Computed values

At the HSE06 level, a neutral S(Zn) center in ordered ZnS0.25Se0.75 [P-43m, cubic] (32-atom simulation cell) shows a mean outward shift of the defect site's first shell of neighbours of 0.123 Å and a largest shift of a host atom of 0.336 Å.
At the LDA level, ordered In0.5Al0.5Se [Cc, monoclinic] shows a mean electron effective mass of 0.26 electron masses.
At the r2SCAN level, a neutral Va(Se) center (site 2 of 3) in La3PSe2 [C2/m, monoclinic] (36-atom simulation cell) shows a density of states within about 0.4 eV of the Fermi level of 0.491 states/eV per atom.
At the HSE06 level, the CrTi2(101) surface [I4/mmm, tetragonal] (14.5 Å slab) shows a computed band gap of 0.00 eV.
At the LDA level, CdScAlMg [I4/mmm, tetragonal] shows a density of states within about 0.4 eV of the Fermi level of 0.470 states/eV per atom.
According to r2SCAN, Li8Ca2As3P [Pm, monoclinic] (remark: doubtful) has a mean electron effective mass of 0.42 electron masses.
According to r2SCAN+D3(BJ), a neutral Va(Pt) center (site 2 of 4) in Pt4HfSe9Te [P3m1, trigonal] (45-atom simulation cell) has a mean outward shift of the defect site's first shell of neighbours of 0.072 Å and a largest shift of a host atom of 0.333 Å.
According to r2SCAN+rVV10, a neutral Pb-on-Ti antisite in Pb3Ti2SnO9 [Pmm2] (30-atom cell, from the pure elements) (remark: doubtful: it includes the strain energy of another functional's geometry) has a formation energy of 7.89 eV.
At the r2SCAN level, the UBaTe4(100) surface [C2/m, monoclinic] (6.1 Å slab) shows a density of states within about 0.2 eV of the Fermi level of 0.303 states/eV per atom, a spin polarisation near the Fermi level of 65.09 % and a largest spin moment on one atom of 2.423 μB.
At the PBEsol level, the (0001) surface of Fe3Ir [R-3m] (5.1 Å film) shows a work function of 4.53 eV.
At the HSE06 level, CdNa4As2 [R-3m, rhombohedral] shows a formation energy of -0.46 eV per atom.
According to HSE06, PbCs4Ge3Sb4 [Cm, monoclinic] has a mean distance from Ge to its 3 nearest neighbours of 2.783 Å and a mean distance from Pb to its 3 nearest neighbours of 2.955 Å.
At the r2SCAN level, ZnHgPbS3 [C2, monoclinic] shows a mean electron effective mass of 0.49 electron masses.
At the r2SCAN+rVV10 level, a Fe(Bi) center in Bi2InCu2Se2O4 [I4/mmm, tetragonal] (1 out of 8) shows a substitution energy of 0.40 eV.
At the HSE06 level, the InZnPtZr(110) surface [F-43m, cubic] (6.9 Å slab) shows a density of states within about 0.2 eV of the Fermi level of 0.487 states/eV per atom.
At the r2SCAN level, Rb4OBr2 [I4/mmm] shows a formation energy of -1.67 eV per atom.